Within DFT (r2SCAN), fcc Al(111) with 8.1 × 10¹⁴ O atoms/cm², randomly deposited and annealed (averaged over 2 independent structures, in-plane cell area 111 Å²) (remark: not checked against measurements) is found to have a fraction of reflected electrons with conserved in-plane wavevector of 0.31 and an interband reflection probability of electrons of 0.11.

Within LAK on r2SCAN geometries, an O atom (bonded to 3 In and 1 Zn; 2.37 Å from the defect) at an O vacancy holding two H (charge 0; as two H on metals; the missing O was bonded to 4 In; nearest metals In at 2.3 Å, In at 2.6 Å, In at 2.6 Å, In at 2.8 Å and Zn at 3.0 Å) in amorphous oxide of In and Zn in the atomic ratio 1:2 (remark: such values missed their lab check; a learned potential made the glass) is found to have a ¹⁷O C_Q of 2.60 MHz.

Within r2SCAN+rVV10, an unsupported (11-20) nanosheet of 10 cation layers taken from the wurtzite polymorph of GaN (P6_3mc) (with 3 adsorbed HF per face in a 29 Å² surface unit cell) (remark: not checked against measurements; some molecules are loosely bound and turn easily; sensitive to the arrangement of H) is found to have an effective coordination number in cation layer 1, counted from the surface with the higher vacuum level of 4.0, an effective coordination number in cation layer 2, counted from the surface with the higher vacuum level of 4.0, an effective coordination number in cation layer 3, counted from the surface with the higher vacuum level of 4.0, an effective coordination number in cation layer 4, counted from the surface with the higher vacuum level of 4.0, an effective coordination number in cation layer 5, counted from the surface with the higher vacuum level of 4.0 and an effective coordination number in cation layer 6, counted from the surface with the higher vacuum level of 4.0.

A surface Mg atom (bonded to 5 O, and to O of the adsorbate; 0.1 Å above the adsorbate-free surface's top heavy atom; one of 2 alike) beside reacted acetylacetone (enol) (split into C5H7O2 (on Mg) and H (on O)) on bare MgO(100) (coverage 0.71 per nm²) was studied in HSE06 ΔSCF on r2SCAN+rVV10 geometries (remark: its calibration, in a metal, may not carry over; other products may be lower), where its EB(Mg 2p3/2) (adsorbate-free surface E_vac = 0, calibrated to one experimental line) equals 53.72 eV.